Calculated properties

PBEsol on HSE06 geometries run on diamond cubic Si in Fd-3m, Te on Si's site next to Te on Si's site, charge +1, spin 1/2, about C3v symmetry, nucleus: Te with 3 Si at 2.56 to 2.57 Å, part of the defect, 2.56 Å from the atom with the most spin (remark: probably depends on the cell's size; the isotropic part lacks core polarization; in a test radical the isotropic part was over 25% off the all-electron value) finished: isotropic ¹²⁵Te hyperfine coupling a = -1352 MHz, axial ¹²⁵Te hyperfine coupling b (A∥ = a + 2b) = -32.1 MHz